a-Al2O3 with a surface OH coverage of 7.2 per nm², reaction WOCl4 → WOCl3* + Cl* (with one of the surface's O pulled off it and onto the W in the product's settled form), 1.11 nm² surface unit cell, gas-phase pressure of 10 Pa / transition-state theory on rev-vdW-DF2//r2SCAN+rVV10 (remark: this method missed its lab check on sticking probabilities; a higher saddle may lie on the way; includes a surface proton's move; one patch of a glass that a learned potential made; other bonds change too; the slab has a lower form; with estimated vibrations) / log10(k/s⁻¹) from the adsorbed state at 250 °C 6.6
clean Ru(0001) surface, reaction MoCl5 → MoCl4* + Cl* at a full inhibitor layer of butylphosphonic acid (bound by BuPO3H2 → PC4H10O3* + ½ H2; 5.7 per nm²), less one molecule per cell,, 1.57 nm² surface unit cell, gas-phase pressure of 10 Pa / transition-state theory on optB88-vdW//r2SCAN+rVV10 (remark: not checked against measurements; each molecule is taken to wait as the bound ion; from a constrained structure, not a true saddle; includes a rearrangement of the surface; other bonds change too; the adsorbed precursor is ionized, so this holds only at about one per cell; the inhibitors move aside, over an unknown barrier; the reference layer relaxed to a lower form; the top may be a constrained point on the way into the layer; with estimated vibrations) / log10(k/s⁻¹) from the adsorbed state at 400 °C -6.1